First-principles data

FePt (100)/InGa$_3$N$_4$ (010) [wurtzite (11-20)] interface by r2SCAN+rVV10 with HSE06 band edges (remark: this method failed a lab check: a barrier's change between two metals on one substrate) -> electron injection barrier 0.599 eV, hole injection barrier 1.59 eV
Fm-3m AcH2(111) on Fm-3m Cs2ZrCl6(111) by r2SCAN+rVV10 with HSE06 band edges (remark: this method failed a lab check: a barrier's change between two metals on one substrate) -> electron injection barrier 0.385 eV, hole injection barrier 4.54 eV
Pt (100)/MgRh$_2$O$_4$ (100) interface by r2SCAN+rVV10 with HSE06 band edges (remark: this method failed a lab check: a barrier's change between two metals on one substrate) -> electron injection barrier 1.69 eV, hole injection barrier 1.42 eV
ZrO$_2$ (001) (baddeleyite structure) covered by Zn (0001) by r2SCAN+rVV10 with HSE06 band edges -> electron injection barrier 0.762 eV
CuAl (001)/LiAlGe (110) interface by r2SCAN+rVV10 with HSE06 band edges (remark: this method failed a lab check: a barrier's change between two metals on one substrate) -> electron injection barrier 0.0608 eV, hole injection barrier 0.264 eV
Zr-terminated SrZrO$_3$ (101) (orthorhombic perovskite type) covered by Ir (001) by r2SCAN+rVV10 with HSE06 band edges -> electron injection barrier 2.57 eV
RuAl (100)/ZnSiAs$_2$ (100) interface by r2SCAN+rVV10 with HSE06 band edges (remark: this method failed a lab check: a barrier's change between two metals on one substrate) -> electron injection barrier 0.983 eV, hole injection barrier 0.711 eV
Fm-3m Cu(110) on P63/mmc GaS(0001) by r2SCAN+rVV10 with HSE06 band edges (remark: this method failed a lab check: a barrier's change between two metals on one substrate) -> electron injection barrier 0.392 eV, hole injection barrier 1.89 eV
Pm-3m TiRu(100) on R-3m CaGa2As2(11-20) by r2SCAN+rVV10 with HSE06 band edges (remark: this method failed a lab check: a barrier's change between two metals on one substrate) -> electron injection barrier 0.885 eV, hole injection barrier -0.482 eV
Fddd TiSi2(001) on F-43m CdS(110) by r2SCAN+rVV10 with HSE06 band edges (remark: this method failed a lab check: a barrier's change between two metals on one substrate) -> electron injection barrier 0.179 eV, hole injection barrier 1.93 eV
Y$_3$Si$_5$ on an InP (001) substrate by r2SCAN with HSE06 band edges (remark: this method failed a lab check: a barrier's change between two contacts on one III–V crystal; this method failed a lab check: a barrier's change between two nitrides or other such compounds on Si or Ge) -> electron injection barrier 0.189 eV, hole injection barrier 1.15 eV
AuSn$_4$ (110)/Zr$_3$GeO$_8$ (101) interface by r2SCAN+rVV10 with HSE06 band edges (remark: this method failed a lab check: a barrier's change between two metals on one substrate) -> electron injection barrier 1.80 eV, hole injection barrier 3.92 eV